DFT results

HfO₂(1̄11) (monoclinic, hydroxylated, terminal OH 2.3/nm², bridging OH 2.3/nm²), gain peak (mostly the symmetric C-H stretch of CH3 bonded to In; the higher in wavenumber of 2 such) in the infrared difference spectrum (after less before, reacting groups only, field normal to the surface, 20 cm-1 line width) of the step O-H* + InMe3 → O-InMe2* + CH4, computational cell 1.3 nm² in area by r2SCAN+rVV10 (remark: not checked against measurements; noisy force constants; the product may have lower forms) => infrared intensity gained (per cell, as that of one line of the same height) 4.4 km/mol
α-cristobalite SiO₂(101) surface with 4.9 single silanol groups per nm², gain peak (mostly the rock of CH3 bonded to N) in the infrared difference spectrum (after less before, reacting groups only, field normal to the surface, 20 cm-1 line width) of the step Hf-O-H* + Zr(NMe2)4 → Hf-O-Zr(NMe2)3* + HNMe2 (earlier: HfCl4 binds at O-H and loses Cl as HCl, then H2O replaces the grafted group's Cl with OH, releasing HCl (three times)), computational cell 1.6 nm² in area by r2SCAN+rVV10 (remark: not checked against measurements; the product may have lower forms) => infrared intensity gained (per cell, as that of one line of the same height) 29 km/mol
fully passivated Si(100)-2×1 with one OH on each dimer atom along one side of the row and one H on each along the other, gain peak (mostly the N-C stretch of CH2 bonded to C and N) in the infrared difference spectrum (after less before, reacting groups only, field normal to the surface, 20 cm-1 line width) of the step O-H* + Hf(NEtMe)4 → O-Hf(NEtMe)3* + HNEtMe, computational cell 1.2 nm² in area by r2SCAN+rVV10 (remark: not checked against measurements; the product may have lower forms) => infrared intensity gained (per cell, as that of one line of the same height) 24 km/mol
clean (0001) surface of ruthenium, gain peak (mostly the symmetric C-H stretch of CH3 bonded to Al) in the infrared difference spectrum (after less before, reacting groups only, field normal to the surface, 20 cm-1 line width) of the step AlMe3 → AlMe2* + Me*, computational cell 1.0 nm² in area by r2SCAN+rVV10 (remark: not checked against measurements; the product may have lower forms) => infrared intensity gained (per cell, as that of one line of the same height) 6.4 km/mol
(0001) surface of β-Si₃N₄ bearing 6.0 NH₂ and 6.0 NH per square nanometer, gain peak (mostly the N-H stretch of hydrogen-bonded NH2 bonded to Hf and Si) in the infrared difference spectrum (after less before, reacting groups only, field normal to the surface, 20 cm-1 line width) of the step N-H* + HfI4 → N-HfI3* + HI, computational cell 1.5 nm² in area by r2SCAN+rVV10 (remark: not checked against measurements; the product may have lower forms) => infrared intensity gained (per cell, as that of one line of the same height) 17 km/mol
Ge(100)-(2×1), with one H on each dimer atom, gain peak (mostly the C-H stretch of CH3 bonded to N; the lower in wavenumber of 2 such) in the infrared difference spectrum (after less before, reacting groups only, field normal to the surface, 20 cm-1 line width) of the step Ge-H* + Hf(NEtMe)4 → Ge-NEtMe* + HfH(NEtMe)3, 1.3 nm² cell by r2SCAN+rVV10 (remark: not checked against measurements; the product may have lower forms) => infrared intensity gained (per cell, as that of one line of the same height) 10 km/mol